compound; symmetry; case; method; remark; result
4H-silicon carbide; -; phosphorus substitutional on silicon complexed with interstitial carbon, in its lowest form at each charge; r²SCAN; not checked against measurements; "lowest of the three principal elastic dipole components, charge -1, Fermi level pinned to the VBM (positive = lattice dilation) 1.3 eV; intermediate principal value of the elastic dipole tensor (positive = expansive) for charge state -1, Fermi level at the VBM 6.5 eV; maximum principal elastic dipole, charge -1, EF − E_VBM = 0 (positive for expansion) 36.3 eV"
alpha-alumina; -; rhodium interstitial, in its lowest form at each charge; HSE06; not checked against measurements; "lowest of the three principal elastic dipole components, charge +3, Fermi level pinned to the VBM (positive = lattice dilation) 13.1 eV; intermediate principal value of the elastic dipole tensor (positive = expansive) for charge state +3, Fermi level at the VBM 13.1 eV; maximum principal elastic dipole, charge +3, EF − E_VBM = 0 (positive for expansion) 58.0 eV"
wurtzite gallium nitride; P63mc, no. 186; fluorine substitutional on nitrogen complexed with a zinc substitutional on gallium, in its lowest form at each charge; r²SCAN; not checked against measurements; "lowest of the three principal elastic dipole components, charge +1, Fermi level pinned to the VBM (positive = lattice dilation) 5.6 eV; intermediate principal value of the elastic dipole tensor (positive = expansive) for charge state +1, Fermi level at the VBM 9.0 eV; maximum principal elastic dipole, charge +1, EF − E_VBM = 0 (positive for expansion) 9.0 eV"
c-silicon; -; substitutional sulfur complexed with substitutional zinc, in its lowest form at each charge; HSE06; -; "lowest of the three principal elastic dipole components, charge +1, Fermi level pinned to the VBM (positive = lattice dilation) -3.4 eV; intermediate principal value of the elastic dipole tensor (positive = expansive) for charge state +1, Fermi level at the VBM 3.5 eV; maximum principal elastic dipole, charge +1, EF − E_VBM = 0 (positive for expansion) 3.8 eV"